Computed values

| formula | space group | functional | Voigt–Reuss–Hill shear modulus [GPa] | Young's modulus (Voigt–Reuss–Hill average) [GPa] | elastic stiffness constant C$_{11}$ [GPa] | elastic stiffness constant C$_{12}$ [GPa] | elastic stiffness constant C$_{13}$ [GPa] | elastic stiffness constant C$_{33}$ [GPa] |
|---|---|---|---|---|---|---|---|---|
| hexagonal KInSi | P$\bar{6}$m2, hexagonal | PET-MAD-S 1.6 (machine-learned potential) | 22.62 | 55.39 | 95.83 | 32.02 | 2.24 | 56.92 |
| hexagonal ordered Hg$_{0.5}$Zn$_{0.5}$Se | P6$_{3}$mc, hexagonal | PET-OMAD-S (machine-learned potential) | 19.83 | 53.12 | 78.54 | 43.31 | 38.00 | 102.8 |